DFT results

Within r2SCAN, anti-K2NiF4-type Ca4As2O ((100) plane strained biaxially by +1.5%, remaining dimensions unchanged) is found to have a hole mass (harmonic mean over directions) of 0.365 m_e, an energy relative to the unstrained cell of 4.603 meV/atom and a mean in-plane stress, positive in tension of 2.209 GPa. Li3ReO4 [#44] was studied in r2SCAN, where its calculated smallest direct gap equals 1.454 eV.